PET-OMat-S+D3(BJ) (machine-learned potential) predicts that anosovite-type tantalum(V) nitride (+4.5% [001]/[010] shear strain) has a strain energy of 9.659 meV/atom and a tangential stress of 5.435 GPa.
r2SCAN predicts that SrPbGe2O6 in Fm-3m (-0.75% uniaxial strain parallel to [111]) has a cell volume per atom of 11.2 Å³/atom.
HSE06@PBE gives KF2H in R-3m a calculated band-gap energy of 8.84 eV.
HSE06 predicts that uranium dibismuthide in P4/nmm (remark: not the ground state) has a DOS near EF (about ±0.2 eV) of 0.292 states/eV per atom, a spin polarization around the Fermi energy of 14.05 % and a maximum atom-resolved spin moment of 2.099 μ_B. In the lab, it shows an ordered moment of 2.1 μB (for U, 80 K).
rSCAN gives PdCo3GeSi3 in R3 (under 20 GPa pressure) a DOS near EF (about ±0.2 eV) of 0.394 states/eV per atom.
HSE06 gives SrAu2SnSe4 in I222 (at 8 GPa) a calculated minimum vertical band gap of 0.659 eV.
GW (G0W0 from HSE06) predicts that CsAuS2O8 in P-1 (on the lattice of RbAuS2O8) has a calculated band-gap energy of 5.45 eV.
HSEsol gives NbMoWPt2Si6 in P1 a calculated band-gap energy of 0.00 eV.